First-principles data

| compound | symmetry | case | method | v<sub>L</sub> (polycrystal) [km s⁻¹] | transverse sound velocity v<sub>t</sub> of the polycrystalline aggregate [km s⁻¹] | Debye temperature from elastic constants [K] |
|---|---|---|---|---|---|---|
| TiSi<sub>2</sub>C<sub>3</sub> | I-4m2 | under biaxial strain of +2% in the (001) plane | DFT (PBEsol) | 9.407 | 5.088 | 750.4 |
| KTaSe<sub>3</sub> | Pm-3m | - | PET-MAD-S 1.6 (machine-learned potential) | 4.556 | 2.495 | 278.8 |